Calculated properties

1. Dy₆MgSc₂HfS₁₄ (No. 10): r²SCAN+rVV10 ratio of the highest to the middle plasma frequency 5.7